Calculated properties

compound	case	functional	remark	mean electronic polarisability at zero frequency [Å^3]
gaseous InHMe2	name: hydridodimethylindium	ωB97M-V without VV10//ωB97X-D3(BJ)	not checked against measurements	9.74
gaseous AsH(CF3)	name: hydrido(trifluoromethyl)arsenic	ωB97M-V without VV10//ωB97X-D3(BJ)	not checked against measurements	7.02
gaseous Mn(OH)	name: hydroxomanganese	ωB97M-V without VV10//ωB97X-D3(BJ)	not checked against measurements	8.00
gaseous IrBr2	name: iridium dibromide	ωB97M-V without VV10//ωB97X-D3(BJ)	not checked against measurements	13.0
gaseous Si(OH)(OMe)3	name: hydroxytrimethoxysilane	ωB97M-V without VV10//ωB97X-D3(BJ)	not checked against measurements	11.3
gaseous SnF2(OH)2	name: difluorodihydroxotin	ωB97M-V without VV10//ωB97X-D3(BJ)	not checked against measurements	6.37
gaseous CrI3	name: chromium triiodide	ωB97M-V without VV10//ωB97X-D3(BJ)	not checked against measurements	23.3
gaseous HfCl4(C2H4)	name: tetrachloro(ethylene)hafnium	ωB97M-V without VV10//ωB97X-D3(BJ)	not checked against measurements	17.8
gaseous ScCl2(NCO)	name: dichloro(isocyanato)scandium	ωB97M-V without VV10//ωB97X-D3(BJ)	not checked against measurements	12.6
gaseous Pb(OH)2	name: dihydroxolead	ωB97M-V without VV10//ωB97X-D3(BJ)	not checked against measurements	7.51
gaseous GaH(NH2)	name: amidohydridogallium	ωB97M-V without VV10//ωB97X-D3(BJ)	not checked against measurements	6.94
gaseous NbOBr2	name: dibromooxoniobium	ωB97M-V without VV10//ωB97X-D3(BJ)	not checked against measurements	12.8